First-principles data

We ran optB88-vdW//r2SCAN+rVV10 on the reaction [C2H5O]* + HfCl4 → Cl* + [C2H5O]HfCl3 at a full inhibitor layer of ethanol (bound by EtOH → C2H5O* + ½ H2; 4.7 per nm²) on Cu(111) (clean surface) (1.48 nm² cell) (remark: not checked against measurements; a lower path may exist; the top may be a constrained point on the way into the layer) and found that its ETS relative to the separated reactants is -0.15 eV.

When the reaction Mo(CO)6 → MoC6O6(NH2)* (in which the surface's Si-N bond parts, with what it took from the surface in brackets) at a full inhibitor layer of 2,2,6,6-tetramethyl-3,5-heptanedione (enol) (bound by Hthd + NH2* → C11H19O2* + NH3; 1.7 per nm²), less one molecule per cell, on a-Si3N4 with 4.3 NH2/nm² and 4.3 NH/nm² (1.16 nm² cell) is calculated with rev-vdW-DF2//r2SCAN+rVV10 (remark: not checked against measurements; its edge-sharing tetrahedra may be unusually reactive; one patch of a glass that a learned potential made; the reference layer relaxed to a lower form; the slab has a lower form), the ETS relative to the separated reactants is 0.97 eV, the activation barrier from the adsorbed state is 1.49 eV, the ΔE‡ shift of the TS level by the inhibitor (inhibited − uninhibited, best site on each) is -0.06 eV and the E(adsorbed products) − E(separated reactants) is -0.36 eV.

We ran r2SCAN+rVV10 on the reaction Ru(dmbd)(CO)3 → C9H9O3Ru* + H* (by C-H scission; Ru(dmbd)(CO)3 = tricarbonyl(2,3-dimethylbutadiene)ruthenium) at a full inhibitor layer of ethanol (bound by EtOH → C2H5O* + ½ H2; 5.7 per nm²), less one molecule per cell, on Ru(0001) (clean surface) (1.57 nm² cell) (remark: not checked against measurements; an unconfirmed saddle; the inhibitors move aside, over an unknown barrier) and found that its ETS relative to the separated reactants is 0.80 eV, its activation barrier from the adsorbed state is 1.24 eV and its ΔE‡ shift of the TS level by the inhibitor (inhibited − uninhibited, best site on each) is 4.65 eV.

When the reaction Mo(NtBu)2(NMe2)2 → Mo(NtBu)(NMe2)2* + NtBu* (Mo(NtBu)2(NMe2)2 = bis(tert-butylimido)bis(dimethylamido)molybdenum) at a full inhibitor layer of ethanol (bound by EtOH → C2H5O* + ½ H2; 6.7 per nm²), less one molecule per cell, on W(110) (clean surface) (1.48 nm² cell) is calculated with r2SCAN+rVV10 (remark: not checked against measurements; from a constrained structure, not a true saddle; its electronic state is in doubt; the reference layer relaxed to a lower form), the ETS relative to the separated reactants is 5.15 eV, the activation barrier from the adsorbed state is 6.01 eV and the ΔE‡ shift of the TS level by the inhibitor (inhibited − uninhibited, best site on each) is 10.33 eV.

When the reaction Hf(NMe2)4 → HfC8H24N4(H)* (in which the surface's O-H bond parts, with what it took from the surface in brackets; Hf(NMe2)4 = tetrakis(dimethylamido)hafnium) at a full inhibitor layer of trichloro(propyl)silane (bound by Si(nPr)Cl3 + H* → SiC3H7Cl2* + HCl; 2.5 per nm²) on amorphous HfO2 surface with an OH density of 6.7 nm⁻² (1.19 nm² cell) is calculated with ωB97M-V//r2SCAN+rVV10 (remark: not checked against measurements; one patch of a glass that a learned potential made), the ETS relative to the separated reactants is -0.44 eV, the activation barrier from the adsorbed state is 0.62 eV, the ΔE‡ shift of the TS level by the inhibitor (inhibited − uninhibited, best site on each) is 2.20 eV and the E(adsorbed products) − E(separated reactants) is -0.77 eV.

When the reaction O-H* + MoCl5 → O-MoCl4* + HCl at a full inhibitor layer of acetylacetone (enol) (bound by Hacac + OH* → C5H7O2* + H2O; 2.8 per nm²), less one molecule per cell, on Cu2O(100) with 5.6 bridging OH per 100 Å² (model for the native oxide on copper) (1.43 nm² cell) is calculated with HSE06-D3(BJ)//r2SCAN+rVV10 (remark: not checked against measurements; an unconfirmed saddle; its electronic state is in doubt), the ETS relative to the separated reactants is -1.26 eV, the activation barrier from the adsorbed state is 1.17 eV and the ΔE‡ shift of the TS level by the inhibitor (inhibited − uninhibited, best site on each) is 0.74 eV.

When the reaction Si-C + NH3 → Si-NH2 + H-C of one molecule with one Si-C bond in Si40O40N18C10H14 model of amorphous SiOCN with 11 at.% hydrogen (mean over 3 typical bonds) is calculated with PBE0-D3(BJ) on r2SCAN+rVV10 geometries (remark: barely checked against measurements; the glass is a bond-switching model; probably about 0.2 eV too low, to judge by coupled cluster on molecules), the transition-state energy relative to the gas-phase molecule and pristine glass is 2.23 eV.

When the reaction O-H* + MoCl5 → O-MoCl4* + HCl at a full inhibitor layer of methanethiol (bound by MeSH + OH* → CH3S* + H2O; 4.5 per nm²) on amorphous Al2O3 surface with an OH density of 7.2 nm⁻² (1.11 nm² cell) is calculated with optB88-vdW//r2SCAN+rVV10 (remark: not checked against measurements; one patch of a glass that a learned potential made; the slab has a lower form), the ETS relative to the separated reactants is 0.50 eV, the activation barrier from the adsorbed state is 2.14 eV, the ΔE‡ shift of the TS level by the inhibitor (inhibited − uninhibited, best site on each) is 1.73 eV, the E(adsorbed products) − E(separated reactants) is -0.87 eV and the overall energy change of reaction from isolated reactants to isolated products is -0.46 eV.